Calculated properties

a vacant arsenic site near the boundary between the Al<sub>2</sub>O<sub>3</sub> overlayer and gallium-terminated GaAs(001) (IF 1, upper cation-terminated (001) GaAs face against Al<sub>2</sub>O<sub>3</sub>, depth 1.7 Å in GaAs, NN: 4 Ga) was studied in HSE06 (remark: one site in one model; one charge is only metastable; the defect moves or rebonds away from this site; includes a wider rearrangement of the stack; a lower state of another sort isn't counted; not converged with the cell's size; this method missed its lab check), where its position of the vertical +2 → +1 level above the top of the valence band of GaAs equals 0.12 eV, its E<sub>relax</sub> after vertical transition (+2 → +1) equals 0.24 eV, its position of the vertical +1 → +2 level above the top of the valence band of GaAs equals -0.25 eV, its E<sub>relax</sub> after vertical transition (+1 → +2) equals 0.13 eV and its mass-weighted distortion ΔQ (+2/+1) equals 2.4 amu^½ Å.